anatase HfO2 | LDA (remark: doubtful: it includes the strain energy of another functional's geometry) | energy difference ΔE with respect to the fluorite structure 16.02 meV/atom